DFT results

Task: estimate the r2SCAN+rVV10//rev-vdW-DF2 result for the reaction N2H4* → 2 NH2* on Ir(211) precovered with 1.6 hfac per nm² (1.82 nm² cell, hfac: hexafluoroacetylacetonate) (remark: the same calculation in rev-vdW-DF2 missed its lab check on clean surfaces' barriers).
Answer: forward barrier E_a,fwd, referenced to the adsorbed reactant 0.37 eV and transition-state energy relative to the separately adsorbed products 2.36 eV

Q: What does HSE06 band edges on the r2SCAN+rVV10 line-up give for a shorted capacitor of tetragonal (P4mm) BaTiO3 (001) on SrO-ended SrRuO3(001) and under Ir(001) (17 cation planes thick, ending in TiO2, cubic perovskite SrRuO3 and fcc Ir strained to fit the film, abrupt single-domain model, polarized away from the top interface, reached by spontaneous reversal from the opposite polarity) (remark: this method missed its lab check; sensitive to spin; a band edge is near the Fermi level in r2SCAN+rVV10, so carriers may spill into the film)?
A: The n-type SBH (polarization away from the interface) is 0.83 eV, the n-type SBH (polarization into the interface) is 0.58 eV, the hole SBH at the interface on the tail side of the polarization vector is 2.49 eV and the p-type SBH (polarization into the interface) is 2.74 eV.

Q: What does DFT (PBEsol) give for Sc-substituted polar orthorhombic Hf₀.₂₅Zr₀.₇₅O₂ with Sc on 12.5% of cation sites and 3.12% of the O sites vacant to compensate it (stress-free, one quasi-random Zr21Hf7Sc4O62 cell, uniform polarization reversal with the polar and spacer layers swapping roles) (remark: not checked against measurements)?
A: The ferroelectric switching barrier is 31.1 meV per formula unit, the ΔE(reversed − initial), same dopant site occupancy is 27.5 meV per formula unit and the P_s = ΔP/2 along the c axis is 40.0 μC cm⁻².

Q: What does r2SCAN+rVV10 give for a single Al adatom at an A step (with a square microfacet) of Rh(111) (remark: the slab's magnetism may be an artefact)?
A: The energy change for attachment to the step from the lower terrace, relative to the terrace site is -1.186 eV.

Task: estimate the ωB97X-D3(BJ) result for the gas-phase reaction MoOCl4 + SiF(OH)(OSiH3)2 → Mo(OSiF(OSiH3)2)(OH)Cl4 (second reactant: a molecular model of a silanol beside a fluoride; surface modeled: silica).
Answer: reaction zero-point energy change ΔE_ZPE 6.2 kJ mol⁻¹

Q: What does HSE06-D3(BJ)//r2SCAN+rVV10 with a ωB97M-V cluster correction give for the etch step (*N)2(*NH)Sn(NH2) + HCl(g) → (*N)2(*NH)SnCl + NH3(g) (HCl replacing NH2; Sn in place of the reacting Si atom) on NH₂/NH-terminated β-Si₃N₄(0001) (6.0 NH₂/nm², 6.0 NH/nm²) (1.50 nm² cell) (remark: r2SCAN+rVV10 missed its lab check on barriers; a higher saddle may lie on the way; the saddle covers only a later part of the step; the saddle covers only part of the step)?
A: The ΔE‡_rev (adsorbed products → TS) is 0.28 eV.

Task: estimate the RPBE result for Ti substituting for Al at the Σ5 (210)[001] symmetric tilt grain boundary in CsCl-type RuAl (0.84 solute atoms per nm²) (remark: not checked against measurements; the solute's site lies off the boundary plane).
Answer: segregation energy at the most favorable site relative to the corresponding bulk RuAl site, negative if segregating -0.01 eV

Task: estimate the r2SCAN+rVV10//rev-vdW-DF2 result for dmap adsorbed on Al/Cu-terminated η2-CuAl(001) (axes b < c < a) (dmap: 1-dimethylamino-2-propoxide) (remark: the same calculation in rev-vdW-DF2 missed its lab check).
Answer: formation energy ΔE_f with respect to gaseous CH₄, H₂O, NH₃ and H₂ 2.63 eV